Computed values

Crystal  Case  Functional  Remark  NQCC C_Q for ¹⁷O [MHz]
In-Ga-Zn oxide (amorphous, 1:3:2 metal atomic ratio)  O atom (bonded to 1 In and 2 Ga; 2.90 Å from the defect) at an O vacancy (charge +2; the missing O was bonded to 1 In, 1 Ga and 2 Zn; nearest metals Ga at 1.9 Å, Zn at 2.3 Å, Zn at 2.3 Å, In at 2.8 Å and Zn at 3.4 Å)  HSE06 on r2SCAN geometries  such values missed their lab check; a learned potential made the glass  5.18
a-Ga-Zn-O (cation ratio Ga:Zn = 5:1)  O atom (bonded to 2 Ga and 1 Zn; 3.84 Å from the defect) at interstitial H (charge +1; as a hydroxyl; nearest metals Ga at 2.4 Å, Zn at 2.6 Å, Ga at 2.6 Å, Zn at 3.1 Å and Ga at 3.1 Å)  HSE06 on r2SCAN geometries  such values missed their lab check; a learned potential made the glass; includes a lasting rearrangement of the glass  5.84